First-principles data

Formula; Space group; Case; Method; Result
ordered Ga0.5Al0.5P; Pmm2, #25; -; r²SCAN; "theoretical density 3.232 g cm⁻³; ⟨d_NN⟩ 2.364 Å; unit-cell edge length a 3.864 Å; b lattice parameter 3.864 Å; unit-cell edge length c 16.37 Å; average distance from the P site to its 4 nearest neighbors 2.365 Å"
BaCaPb; Pnma; at 4 GPa; ωB97X; theoretical direct band gap 3.865 eV
Sc-Co-Cu compound Sc3CoCu2; P4/mmm, #123; -; vdW-DF-C09; "D(E) averaged from about 0.2 eV below to about 0.2 eV above E_F 0.750 states/eV per atom; DOS spin polarization near E_F -3.20 %; max. atomic spin moment m_s 0.230 μ_B"
strontium lutetium indium telluride Sr2LuInTe4; P2/m, #10; external pressure of 1 GPa; r²SCAN; theoretical band-gap energy 0.00 eV